r2SCAN, with independent particles gives W5ReC6 (P-62m) a film's extinction coefficient k at 365 nm of 2.46 and a film's refractive index n at 365 nm of 4.18. r2SCAN+U with the gap of HSE06, with independent particles predicts that CaCoRh2O5 (Cmcm) has a film's extinction coefficient k at 365 nm of 0.25 and a film's refractive index n at 365 nm of 3.11. r2SCAN, with independent particles predicts that nickel disilicide (Fm-3m) has a film's extinction coefficient k at 365 nm of 3.60 and a film's refractive index n at 365 nm of 2.86. r2SCAN, with independent particles gives Nb17V6Tc8O16 (P4mm) a film's extinction coefficient k at 365 nm of 3.15 and a film's refractive index n at 365 nm of 2.73.